Computed values

1. ZnO (zinc oxide), Re substituting for Zn (Re(Zn)), Q = +2, S = 3/2, point group ~Cs: HSE06 net spin on all the O atoms 0.65 electrons, net spin on all the Re atoms 2.25 electrons, net spin on all the Zn atoms 0.10 electrons